neutral Se atom interacting with a neutral La atom in vacuum, lowest electronic state found, classical scattering by the repulsive part of the potential, La striking Se at rest, by laboratory energy; scalar-relativistic r2SCAN (remark: not checked against measurements); stopping cross section due to elastic nuclear collisions at 276 eV 682 eV Å²; stopping cross section due to elastic nuclear collisions at 828 eV 1260 eV Å²; stopping cross section due to elastic nuclear collisions at 2759 eV 2280 eV Å²; stopping cross section due to elastic nuclear collisions at 8277 eV 3600 eV Å²
O vacancy in amorphous In–Ga–O with a cation ratio In:Ga of 1:2, 180-atom sample no. 6, Fermi level at the conduction band minimum, against ½O2; DD-PBE0 (remark: a learned potential made the glass; not checked against measurements; corrected for the glass's own relaxation); E_f + E_m (lowest formation energy, long-range migration barrier), q = +2 5.07 eV